Computed values

Within LAK on r2SCAN geometries, an O atom (bonded to 1 Ga and 2 Zn; 2.73 Å from the defect) at an O vacancy (charge 0; the missing O was bonded to 2 In and 1 Ga; nearest metals Ga at 1.4 Å, In at 1.7 Å, In at 2.3 Å, Ga at 3.3 Å and Zn at 3.8 Å) in amorphous InGaZnO4 of low density (4.75 g/cm³) (remark: such values missed their lab check; a learned potential made the glass) is found to have a ¹⁷O QCC (C_Q) of 4.36 MHz.